DFT results

Task: estimate the optB86b-vdW on r²SCAN geometries result for vacancy-mediated migration of Hf in molybdenum monocarbide [No. 187] (on the Mo sublattice, in a pair with one Mo vacancy) (remark: the same calculation in r2SCAN missed its lab check).
Answer: activation energy of diffusion at a fixed vacancy concentration 2.66 eV